| formula | theory | theoretical band gap [eV] |
|---|---|---|
| dry ice (carbon dioxide) | HSE06+D3 | 8.6 |